Computed values

With GAM, we obtain for In incorporated on the Au sublattice (In(Au)) (site 2 of 5) in Au9Ti (space group C2/m, monoclinic) (1 in 27) a mean density of states in a window of roughly ±0.4 eV centred on E_F of 0.448 states/eV per atom.

With DFT (PBEsol), we obtain for In substituting for Si (site 2 of 2) in Pd2Si (space group P31m) (1 in 9) a ΔE_sub of 0.8 eV.

With MACE-MPA-0 (machine-learned potential), we obtain for the BeCs2O2 (010) surface (space group C2/m, monoclinic) (5.9 Å film) a specific surface energy of 0.1 J/m².

With r2SCAN meta-GGA, we obtain for Ta incorporated on the Ge sublattice (Ta(Ge)) in chalcopyrite zinc germanium arsenide (10% Ta) a lattice parameter along the a axis of 5.673 Å, a unit cell dimension c of 11.28 Å, a doped-site bond distance d_avg, averaged over the 4 nearest neighbours of 2.488 Å and a per-atom volume change ΔV/V_0 of 0.695 %.

With HSE06 hybrid DFT, we obtain for the zinc orthostannate (110) surface (space group Cmmm, orthorhombic) (9.6 Å film) an IP of 7.4 eV. In the lab, Zn2SnO4 (Fd-3m) shows an ionisation energy of 7.94 eV.

With r2SCAN meta-GGA, we obtain for a neutral Ag vacancy (site 1 of 3) in Ag5Al (space group Cmmm) (36-atom cell) a mean outward displacement of first-shell atoms from the defect site of -0.058 Å and a greatest distance moved by any host atom of 0.150 Å.

With MACE-MPA-0 (machine-learned potential), we obtain for Al4GaIn3Sb8 (space group Pm, monoclinic) an incompressibility of 46 GPa.

Calculations on Ag incorporated on the Hf sublattice (Ag(Hf)) (14-fold site) in AlHf3N (space group Cmcm, orthorhombic) (1 in 18) with r2SCAN+rVV10 yield a ΔE_sub of 2.9 eV.

With BEEF-vdW, we obtain for Cd substituting for Pd (next to 2 Mg, 4 Mn and 6 Pd) in MgMn2Pd5 (space group C2/m) (1 in 20) a mean density of states in a window of roughly ±0.4 eV centred on E_F of 0.428 states/eV per atom, a spin polarisation in the vicinity of the Fermi level of 0.72 %, a total spin magnetic moment of the cell of 0.241 Bohr magnetons and a highest spin magnetic moment among all atomic sites of 3.869 Bohr magnetons.

With rev-vdW-DF2, we obtain for the (10-10) surface of Sc2Ir3Ga (space group P-3m1) (11.5 Å film) a work function of 4.2 eV.

Calculations on the lanthanum disulfide (100) surface (space group Pnma, orthorhombic) (8.0 Å film) with DFT (PBEsol) yield a CBM depth below vacuum of 4.3 eV.

With TM, we obtain for a thin (0001)-oriented layer of Cr3N2 (about 7 Å thick) a mean density of states in a window of roughly ±0.2 eV centred on E_F of 0.946 states/eV per atom.

With AM05, we obtain for Cd incorporated on the Al sublattice (Cd(Al)) (site 2 of 2) in D022 niobium trialuminide (space group I4/mmm, tetragonal) (1 in 27) a mean density of states in a window of roughly ±0.4 eV centred on E_F of 0.226 states/eV per atom.

With DFT (PBEsol), we obtain for Ba3LaMg10Si6 (space group I4mm) a volume per atom of 24 Å^3/atom.

Calculations on the Ga2Co (010) surface (space group Fddd, orthorhombic) (4.3 Å film) with HSE06 hybrid DFT yield a mean density of states in a window of roughly ±0.2 eV centred on E_F of 0.387 states/eV per atom.

Calculations on the NbK2RbO4 (100) surface (space group I-42m, tetragonal) (5.9 Å film) with HSE06 hybrid DFT yield an IP of 5.4 eV.

With r2SCAN meta-GGA, we obtain for the bismuth manganite (100) surface (space group Pnma, orthorhombic) (11.2 Å film) an IP of 5.1 eV.

With PET-OMat-S+D3(BJ) (machine-learned potential), we obtain for a two-dimensional crystal of MoWS2Te2 (space group Pm, monoclinic) (1 layer) a ΔH_f of -0.4 eV atom⁻¹.

Calculations on PbBaCl4 (space group P4/mmm, tetragonal) with PET-OMat-S (machine-learned potential) (remark: without LO-TO splitting) yield a highest phonon wavenumber at q = 0 (without LO–TO splitting) of 192 cm-1.

Calculations on the Sc2CS (11-20) surface (space group P6_3/mmc, hexagonal) (8.5 Å film) with r2SCAN meta-GGA yield a specific surface energy of 1.8 J/m².

With mBEEF, we obtain for the NiPdP (100) surface (space group P4/nmm, tetragonal) (14.3 Å film) a work function of 5.2 eV.

Calculations on In2ScY5N2 (space group I4/mmm, tetragonal) with r2SCAN meta-GGA yield a mean density of states in a window of roughly ±0.4 eV centred on E_F of 0.415 states/eV per atom and an energy relative to the composition-weighted average of Sc3InN and Y3InN in their Pm-3m forms of 14.41 meV/atom.

With HSE06 hybrid DFT, we obtain for Li2KAs (space group Pmmn, orthorhombic) a calculated bandgap of 1.4 eV.

With HISS, we obtain for P incorporated on the S sublattice (P(S)) (next to 2 Co, 1 Cr and 1 Mg) in CrCoMgS4 (space group Imma, orthorhombic) (1 in 16) (remark: doubtful: the run may have ended in a false, metastable or unconverged electronic or spin state) a calculated largest energy gap near the Fermi level of 1.016 eV, a calculated ε(lowest unoccupied) − ε(highest occupied) of 1.016 eV, a total spin magnetic moment of the cell of 13 Bohr magnetons and a highest spin magnetic moment among all atomic sites of 3.050 Bohr magnetons.